(001) C54 titanium disilicide surface (Fddd), 8.5 Å thick | DFT-PBEsol | specific surface energy 2.16 J/m^2